Task: estimate the DFT-r2SCAN result for Y8O5N in C222, orthorhombic.
Answer: average distance between O and its 6 nearest neighbours 2.427 Å

Q: What does DFT-HSE06 give for SrBa5O6 in C2/m, monoclinic?
A: The average distance between O and its 6 nearest neighbours is 2.736 Å.